First-principles data

We ran r2SCAN meta-GGA on interstitial H in amorphous In-Ga-Zn oxide (In:Ga:Zn = 1:1:4) (mean over samples) (remark: a learned potential made the glass; not checked against measurements; the RPA puts such levels lower in energy) and found that its transition level below conduction band (+1/-1, between each charge's most stable site, counting only the hydride at -1) is -0.96 eV.
We ran HSE06 (relaxed in HSE06) on nitrogen substituting for oxygen in amorphous indium zinc oxide with In:Zn = 1:3 (at the oxygen position bound to zinc at 1.98, 2.03 and 2.04 Å and to indium at 2.06 Å before defect formation) (remark: a learned potential made the glass; not checked against measurements, and a related check on crystals missed; the RPA puts such levels lower in energy; one site in one model) and found that its transition level below conduction band (+1/-1) is 0.55 eV.
We ran HISS on N_O in amorphous In-Ga-Zn-O (In:Ga:Zn = 4:1:1) (O site with bonds of 1.98 Å to Ga, 2.05 Å to Zn, and 2.11 and 2.21 Å to In before substitution) (remark: a learned potential made the glass; not checked against measurements, and a related check on crystals missed; a single hole may be bound too weakly; one site in one model; may include the glass's own relaxation) and found that its transition level below conduction band (0/-1) is 1.37 eV and its transition level above valence band (0/-1) is 1.84 eV.
We ran DD-PBE0 on F on O's site in amorphous InGaZnO4 (cooled at 3 K/ps) (at an O site originally bonded to Ga at 1.90 Å, Zn at 1.92 Å, Zn at 2.01 Å, In at 2.30 Å) (remark: a learned potential made the glass; not checked against measurements; one site in one model; a lower form of another sort isn't counted) and found that its transition level below conduction band (+1/-1) is -0.78 eV.
When oxygen vacancy in amorphous indium–zinc oxide (In:Zn atomic ratio 5:1) (sample-averaged value) is calculated with DD-PBE0 (remark: a learned potential made the glass; not checked against measurements; some of its traps are shallow in r2SCAN, and may ionise in a larger cell), the transition level below conduction band (+2/0, between each charge's most stable site) is -0.36 eV.
When oxygen vacancy in 2:1:1 amorphous In-Ga-Zn oxide (In:Ga:Zn cation ratio) (averaged over 4 O sites, each coordinated by 1 In, 1 Ga and 1 Zn) is calculated with HSE06 hybrid DFT (remark: a learned potential made the glass; not checked against measurements; the RPA puts such levels lower in energy; some of its traps are shallow in r2SCAN, and may ionise in a larger cell), the transition level below conduction band (+2/0) is -0.11 eV, the transition level below conduction band (+2/0, after any downhill hop at each charge) is -0.32 eV and the transition level below conduction band (+2/0, with both charges kept at one site) is 0.16 eV.
We ran DD-PBE0 on nitrogen substituting for oxygen in amorphous indium gallium oxide with In:Ga = 3:1 (original O-site coordination: 1 Ga + 3 In at 1.91, 2.20, 2.21 and 2.33 Å, respectively) (remark: a learned potential made the glass; not checked against measurements, and a related check on crystals missed; one site in one model) and found that its transition level below conduction band (+1/-1) is 0.95 eV and its transition level above valence band (+1/-1) is 2.06 eV.
When self-trapped holes (a peroxide at charge +2) in amorphous In-Zn oxide (In:Zn = 1:2) (on atoms within a few Å of an O site at the top of the valence band, originally bonded to Zn at 1.89 Å, Zn at 2.00 Å, In at 2.17 Å, In at 2.51 Å) is calculated with HSE06 hybrid DFT (remark: a learned potential made the glass; not checked against measurements, and a related check on crystals missed; a single hole may be bound too weakly; one site in one model), the transition level below conduction band (+1/0) is 1.70 eV and the transition level above valence band (+1/0) is 0.32 eV.
When nitrogen substituting for oxygen in amorphous indium gallium oxide with In:Ga = 1:2 (avg. over sites) is calculated with HSE06 (relaxed in HSE06) (remark: a learned potential made the glass; not checked against measurements, and a related check on crystals missed; the RPA puts such levels lower in energy), the transition level below conduction band (+1/-1) is 1.07 eV.
We ran r2SCAN meta-GGA on a V_O filled by two H in amorphous Ga<sub>2</sub>O<sub>3</sub> (avg. over sites) (remark: a learned potential made the glass; not checked against measurements; the RPA puts such levels lower in energy) and found that its transition level below conduction band (+2/0) is -0.03 eV and its transition level below conduction band (+2/0, after any downhill hop at each charge) is 0.07 eV.
When N on O's site in amorphous In-Ga-Zn oxide (In:Ga:Zn = 2:1:3) (at an O site originally bonded to In at 2.05 Å, Zn at 2.16 Å, In at 2.28 Å, In at 2.29 Å) is calculated with HSE06 hybrid DFT (remark: a learned potential made the glass; not checked against measurements, and a related check on crystals missed; the RPA puts such levels lower in energy; one site in one model), the transition level below conduction band (+1/-1) is 0.49 eV.
When an O vacancy in amorphous In-Ga-Zn oxide (In:Ga:Zn = 3:1:1) (168-atom sample no. 8) is calculated with HSE06 hybrid DFT (remark: a learned potential made the glass; not checked against measurements; the RPA puts such levels lower in energy), the transition level below conduction band (+2/0, between each charge's most stable site) is -0.68 eV.
When amorphous indium gallium zinc oxide (In:Ga:Zn = 1:3:6 in atomic ratio) with interstitial oxygen (at a site where it rests at charge 0 as a peroxide ion, with O bonded to Zn at 1.97 Å, In at 2.19 Å, and O bonded to Ga at 1.86 Å, Zn at 2.13 Å, Zn at 2.23 Å) is calculated with HSE06 (relaxed in HSE06) (remark: a learned potential made the glass; not checked against measurements, and a related check on crystals missed; one site in one model; a lower form of another sort isn't counted), the transition level below conduction band (0/-1) is 0.77 eV, the transition level below conduction band (-1/-2) is 1.76 eV, the transition level above valence band (0/-1) is 1.95 eV and the transition level above valence band (-1/-2) is 0.96 eV.
When N on O's site in amorphous In-Ga-Zn oxide (In:Ga:Zn = 3:1:2) (at an O site originally bonded to Ga at 1.88 Å, Zn at 2.01 Å, In at 2.10 Å, In at 2.16 Å) is calculated with HSE06 hybrid DFT (remark: a learned potential made the glass; not checked against measurements, and a related check on crystals missed; a single hole may be bound too weakly; one site in one model; may include the glass's own relaxation), the transition level below conduction band (+1/0) is -0.29 eV, the transition level below conduction band (0/-1) is 1.11 eV, the transition level above valence band (+1/0) is 2.45 eV and the transition level above valence band (0/-1) is 1.05 eV.
When nitrogen substituting for oxygen in amorphous indium gallium oxide with In:Ga = 1:5 (on a host O site, original nearest neighbours Ga (1.87 Å), Ga (1.94 Å) and In (2.16 Å)) is calculated with HISS (remark: a learned potential made the glass; not checked against measurements, and a related check on crystals missed; one site in one model; includes a lasting rearrangement of the glass), the transition level below conduction band (+1/-1) is 1.77 eV and the transition level above valence band (+1/-1) is 2.35 eV.
When oxygen vacancy in 1:1:2 amorphous In-Ga-Zn oxide (In:Ga:Zn cation ratio) (162-atom model no. 5) is calculated with DD-PBE0 (remark: a learned potential made the glass; not checked against measurements), the transition level below conduction band (+2/0, between each charge's most stable site) is 0.59 eV.
When nitrogen substituting for oxygen in amorphous indium zinc oxide with In:Zn = 1:1 (at the position of a host O atom formerly bound to In (2.08 Å), In (2.12 Å) and In (2.15 Å)) is calculated with DD-PBE0 (remark: a learned potential made the glass; not checked against measurements, and a related check on crystals missed; a single hole may be bound too weakly; one site in one model; may include the glass's own relaxation), the transition level below conduction band (0/-1) is 0.62 eV and the transition level above valence band (0/-1) is 1.99 eV.
We ran HSE06 (relaxed in HSE06) on fluorine substituting for oxygen in amorphous gallium zinc oxide with Ga:Zn = 1:1 (original O-site coordination: 1 Ga + 3 Zn at 1.83, 1.97, 2.07 and 2.31 Å, respectively) (remark: a learned potential made the glass; not checked against measurements; one site in one model) and found that its transition level below conduction band (+1/-1) is -0.32 eV.
We ran HSE06 hybrid DFT on N_O in amorphous In-Ga-Zn-O (In:Ga:Zn = 2:1:2) (on a host O site, original nearest neighbours Ga (1.82 Å), Ga (1.85 Å) and Zn (1.98 Å)) (remark: a learned potential made the glass; not checked against measurements, and a related check on crystals missed; a single hole may be bound too weakly; one site in one model) and found that its transition level below conduction band (+1/0) is 0.67 eV, its transition level below conduction band (0/-1) is 0.62 eV, its transition level above valence band (+1/0) is 1.58 eV and its transition level above valence band (0/-1) is 1.63 eV.
We ran r2SCAN meta-GGA on interstitial O in non-crystalline In-Zn oxide of metal ratio In:Zn = 1:5 (where at net charge 0 the defect is a peroxide dumbbell, its two O ends bound to Zn at 1.99/2.01/2.30 Å and 1.96/2.05 Å respectively) (remark: a learned potential made the glass; not checked against measurements, and a related check on crystals missed; the RPA puts such levels lower in energy; one site in one model; in a larger cell the conduction band may take its electrons) and found that its transition level below conduction band (0/-2) is 0.22 eV.
When a self-trapped hole center in a-In<sub>2</sub>O<sub>3</sub> (peroxide configuration, q = +2) (in a few-Å radius around an O site at the VB edge, original nearest neighbors In 2.06 Å, In 2.15 Å, In 2.17 Å) is calculated with DD-PBE0 (remark: a learned potential made the glass; not checked against measurements, and a related check on crystals missed; a single hole may be bound too weakly; one site in one model), the transition level below conduction band (+2/+1) is 0.87 eV, the transition level below conduction band (+1/0) is 1.50 eV, the transition level above valence band (+2/+1) is 1.68 eV and the transition level above valence band (+1/0) is 1.05 eV.
We ran HSE06 (relaxed in HSE06) on F_O in amorphous In-Ga-Zn-O (In:Ga:Zn = 10:1:1) (at the position of a host O atom formerly bound to In (2.07 Å), In (2.10 Å) and In (2.16 Å)) (remark: a learned potential made the glass; not checked against measurements; one site in one model; the ion has left its site, so it's more like an interstitial near a neutral vacancy) and found that its transition level below conduction band (+1/-1) is -1.13 eV.
When F on O's site in amorphous In-Ga oxide (In:Ga = 2:1) (at an O site originally bonded to Ga at 1.87 Å, Ga at 1.89 Å, In at 2.41 Å, In at 2.47 Å) is calculated with HSE06 (relaxed in HSE06) (remark: a learned potential made the glass; not checked against measurements; one site in one model), the transition level below conduction band (+1/-1) is -0.42 eV.
When Cl_O in amorphous In-Ga-Zn-O (In:Ga:Zn = 1:4:1) (O site originally coordinated by two Zn (1.96, 1.98 Å), one Ga (2.02 Å) and one In (2.17 Å)) is calculated with DD-PBE0 (remark: a learned potential made the glass; not checked against measurements; one site in one model), the transition level below conduction band (+1/-1) is -0.10 eV.